Computed values

[r2SCAN meta-GGA] Zn2GeTe4 (I-4): ε∞ (r2SCAN) = 10.47
[r2SCAN meta-GGA] Zr3SnO8 (P1): ε∞ (r2SCAN) = 4.70
[r2SCAN meta-GGA] Sb₂AsS₂ (C2/m, monoclinic): ε∞ (r2SCAN) = 18.18
[r2SCAN meta-GGA] Sc₂TiO₅ (Pnma, orthorhombic): ε∞ (r2SCAN) = 5.91
[r2SCAN meta-GGA] Cd4TeSe3 (Pmm2): ε∞ (r2SCAN) = 6.85
[r2SCAN meta-GGA] TaSb₃O₇ (P1, triclinic): ε∞ (r2SCAN) = 5.25
[r2SCAN meta-GGA] Na₂MgSn₂S₆ (C2/m, monoclinic): ε∞ (r2SCAN) = 5.18
[r2SCAN meta-GGA] CdAlSbTe (Pmn2₁, orthorhombic): ε∞ (r2SCAN) = 8.83